DFT results

MgZn7Se8 (magnesium zinc selenide) in F-43m, Ru interstitial (Ru_i), an ordered alloy
functional: DD-RSH-CAM
distance from the Ru atom to its nearest neighbour, Se (charge +2): 2.66 Å
distance from the Ru atom to its nearest neighbour, Zn (charge +1): 2.65 Å
distance from the Ru atom to its nearest neighbour, Zn (charge 0): 2.57 Å